CaB2C6 in Fmm2 / r²SCAN / powder d_eff 357 pm/V / largest nonlinear optical coefficient d with fundamental and second harmonic polarised in the same direction 551 pm/V / Miller's delta 0.469 pm/V
Fe2P-type BaI2 / r2SCAN+rVV10 and r2SCAN (remark: signs depend on the cell's orientation) / d11 coefficient -22.0 pC/N
SnWO4 in P213 / r²SCAN / formation energy -2.00 eV/atom [observed: SnWO4 (phase not stated): formation enthalpy -1163 kJ/mol, or -2.009 eV/atom (298 K)]
Y2MnF8 in No. 12, at T = 300 K / r2SCAN+U / κ_lat 2.8 W m⁻¹ K⁻¹ / lattice thermal conductivity without isotope scattering 2.8 W m⁻¹ K⁻¹ / polycrystalline lattice thermal conductivity (100 nm grain size) 2.5 W m⁻¹ K⁻¹ / lattice thermal diffusivity αL 0.94 mm²/s / CV 3.02 MJ/(m³ K) / anharmonic phonon line width in % of frequency (heat-capacity-weighted average) 5.2